{"compound": "NH2/NH-terminated a-Si3N4 (4.3 NH2 nm⁻², 4.3 NH nm⁻²)", "system": "surface N atom (bonded to H and 2 Si, and to Al of the adsorbate; donating an H bond to N; 1.0 Å below the adsorbate-free surface's top heavy atom) beside intact adsorbed AlCl3, adsorption density 0.86 nm⁻²", "method": "r²SCAN+rVV10", "remark": "one small patch, and a learned potential made the glass; the surface is metastable, as it has a lower form", "length of the N–H bond [Å]": 1.03, "shortest N–Si bond [Å]": 1.84, "maximum bond distance r_max(N–Si) [Å]": 1.85, "N(surface)-Al(adsorbate) bond distance [Å]": 1.91, "d(H···N) of the donated H-bond [Å]": 2.40}